Simulation summary

- cubic ThO2 (Fm-3m, No. 225), [111] axis strained uniaxially by -1.5%: DFT (PBEsol) energy relative to the unstrained cell 2.264 meV/atom, uniaxial stress, positive in tension -3.249 GPa
- tetragonal ZnIn2SnN4 (I-4, No. 82), [100]–[001] shear strain: +4.5%: r2SCAN+rVV10 energy relative to the unstrained cell 8.352 meV/atom, shear stress 4.133 GPa
- hexagonal YFI2 (P6_3/mmc, No. 194), -3% (11-20) biaxial strain: r2SCAN+D3(BJ) energy relative to the unstrained cell 9.667 meV/atom, mean in-plane stress, positive in tension -1.978 GPa
- monoclinic ordered Sr0.5Ca0.5I2 (P2/m, No. 10), -2% (100) biaxial strain: rVV10 energy relative to the unstrained cell 3.315 meV/atom, mean in-plane stress, positive in tension -0.643 GPa